Task: estimate the DD-r2SCAN result for a tin–hydrogen defect pair (Sn$_{Ga}$–H$_{i}$) in monoclinic IGZO (P2/m, #10) (ordered-cation model, N↑ − N↓ equivalent to 1 μB at q = +1 and 0 μB at q = 0, q = 0 not in its lowest-energy configuration but a metastable one) (remark: one charge is never the lowest (negative U); the pair isn't bound at some charges; one vibration describes it poorly; from an extrapolated curve; such barriers missed their lab check, and real ones can be far lower).
Answer: Marcus capture barrier (electron capture at charge +1) 0.03 eV and Marcus capture barrier (hole capture at charge 0) 0.58 eV

Q: What does DD-r2SCAN give for an arsenic–vacancy defect pair (AsSi–VC) in 4H-silicon carbide (P6$_{3}$mc, #186) (hexagonal-site C plus hexagonal-site Si, spin moment 1 μB at q = +2, 0 μB at q = +1) (remark: such barriers missed their lab check, and real ones can be far lower)?
A: The Marcus capture barrier (electron capture at charge +2) is 2.23 eV, the classical capture barrier from the configuration-coordinate curves (hole capture at charge +1) is 0.22 eV and the Marcus capture barrier (hole capture at charge +1) is 0.20 eV.